Computed values

We ran RPBE on r2SCAN+rVV10 geometries on Hf (single atom) / free-standing pristine hexagonal SiO2 bilayer (remark: not checked against measurements; a trap on the path costs more to leave; assumes that the spin changes freely) and found that its energy barrier for passing through the monolayer from the landing site is 1.88 eV.